[LAK on r2SCAN geometries] glassy InGaZnO4, O atom (bonded to 1 In and 2 Ga; 2.93 Å from the defect) at an O vacancy holding two H (charge +2; as one H on metal and a hydroxyl; the missing O was bonded to 3 In; nearest metals In at 2.0 Å, In at 2.1 Å, In at 2.3 Å, Zn at 3.1 Å and In at 3.2 Å) (remark: such values missed their lab check; a learned potential made the glass): ¹⁷O NMR quadrupolar coupling parameter C_Q = 5.32 MHz